Simulation summary

RbLa₂TlSe₄ [#187] / PBEsol / elastic constant C13 24.38 GPa / elastic constant C33 56.85 GPa / elastic constant C44 19.64 GPa / Poisson's ratio (Hill average) 0.282 / longitudinal speed of sound in a polycrystal 3.290 km/s / transverse speed of sound in a polycrystal 1.814 km/s
RbIrS₂ [#166] / PBEsol / elastic constant C13 44.26 GPa / elastic constant C33 91.94 GPa / elastic constant C44 38.87 GPa / Poisson's ratio (Hill average) 0.261 / longitudinal speed of sound in a polycrystal 4.434 km/s / transverse speed of sound in a polycrystal 2.521 km/s
CaAg₂Te₂ [#164] / LDA / elastic constant C13 41.96 GPa / elastic constant C33 82.49 GPa / elastic constant C44 11.19 GPa / Poisson's ratio (Hill average) 0.374 / longitudinal speed of sound in a polycrystal 3.414 km/s / transverse speed of sound in a polycrystal 1.529 km/s
Nb₂PdC [#166] / PBEsol / elastic constant C13 143.4 GPa / elastic constant C33 364.9 GPa / elastic constant C44 68.80 GPa / Poisson's ratio (Hill average) 0.339 / longitudinal speed of sound in a polycrystal 5.992 km/s / transverse speed of sound in a polycrystal 2.961 km/s
AlBPSb [P3m1] / PBEsol / elastic constant C13 33.24 GPa / elastic constant C33 224.8 GPa / elastic constant C44 41.67 GPa / Poisson's ratio (Hill average) 0.234 / Vickers hardness (empirical estimate) 8.864 GPa / longitudinal speed of sound in a polycrystal 6.418 km/s
Bi₄Sb₂S₃ [#164] / rVV10 / elastic constant C13 28.45 GPa / elastic constant C33 51.64 GPa / elastic constant C44 27.50 GPa / Poisson's ratio (Hill average) 0.266
Ru2AlGa [P4/mmm] / HSE12 / elastic constant C13 165.1 GPa / elastic constant C33 370.0 GPa / elastic constant C44 131.3 GPa / Poisson's ratio (Hill average) 0.284 / longitudinal speed of sound in a polycrystal 6.452 km/s / transverse speed of sound in a polycrystal 3.546 km/s
Co₄Zn [#87] / PBEsol / elastic constant C13 178.5 GPa / elastic constant C33 269.0 GPa / elastic constant C44 132.8 GPa / largest spin moment on one atom 1.539 μB / Poisson's ratio (Hill average) 0.319 / longitudinal speed of sound in a polycrystal 5.931 km/s